DFT results

* Nb$_{2}$TaC$_{2}$ [R$\bar{3}$m]: PBEsol+DMFT at 600 K with a fixed double counting magnetic ions' share of the states at the poorer edge of the gap by DMFT, taken as 0 if there is no gap or a wide band sets it 0.00 %
* Mn$_{4}$YP$_{2}$ [P4$_{2}$/mnm]: r²SCAN net magnetic moment 0.00 μB/atom
* Ca2PbO4 [Pbam], (011) surface: r²SCAN+rVV10 surface energy 1.42 J/m2
* α-BaTiP$_{2}$O$_{8}$: r²SCAN+rVV10 net magnetic moment 0.00 μB/atom